Computed values

(11-20) beta-KBiS2 surface, 6.1 Å film by DFT-LDA (remark: doubtful: it includes the strain energy of another functional's geometry) -> surface energy σ 0.7 J m-2